{"formula": "orthorhombic Co5MoNbW", "sg": "Amm2", "case": "neutral V_W defect, 32-atom supercell, elemental reference states", "xc": "HSE", "remark": "doubtful: it includes the strain energy of another functional's geometry", "ΔEf [eV]": -0.3}
{"formula": "YbCo2", "sg": "Fd-3m", "case": "neutral Co vacancy, 24-atom cell", "xc": "GGA-PBEsol", "mean radial displacement of the defect's first coordination shell (positive outward) [Å]": 0.051, "largest atomic shift in the host crystal [Å]": 0.086}
{"formula": "tetragonal MgNi3", "sg": "P-4m2", "xc": "EAM (force field)", "Hill-averaged shear modulus GH [GPa]": 42.69, "E_VRH [GPa]": 115.6, "elastic constant C11 [GPa]": 192.6, "elastic constant C12 [GPa]": 92.43, "elastic constant C13 [GPa]": 108.8, "elastic constant C33 [GPa]": 179.3}
{"formula": "Pd5CuSe8", "sg": "I-4m2", "case": "neutral Se vacancy (next to 1 Cu and 3 Pd), 28-atom cell, from the pure elements", "xc": "PET-MAD-S 1.6 (machine-learned potential)", "ΔEf [eV]": 1.1}
{"formula": "tetragonal Co2Ga2Hf2IrRh", "sg": "P-4m2", "xc": "GGA-PBEsol", "ρ [g/cc]": 13.18, "mean NN distance [Å]": 2.646, "mean separation ⟨d⟩ between rhodium and its 8 closest neighbors [Å]": 2.644, "mean separation ⟨d⟩ between iridium and its 8 closest neighbors [Å]": 2.655}
{"formula": "monoclinic AlAsGa3P3", "sg": "Pm", "xc": "rMS-RPBEl", "calculated Eg [eV]": 1.4}
{"formula": "triclinic B2Ga2InN5", "sg": "P1", "xc": "r²SCAN", "volume [Å^3/atom]": 10}
{"formula": "trigonal GaHRbSb", "sg": "P3m1", "xc": "optB86b-vdW", "calculated largest gap near EF [eV]": 0.607, "calculated HOMO-LUMO gap [eV]": 0.607}